First-principles data

rev-vdW-DF2//r2SCAN+rVV10 run on H/Au(100) with 11.9 H atoms nm⁻² adsorbed on the originally clean surface, removal of one surface atom as AuH(g), 1.34 nm² cell (remark: not checked against measurements; an upper bound) finished: ΔE_rem (minimum over sites found, any ligands supplied by the surface) = 2.51 eV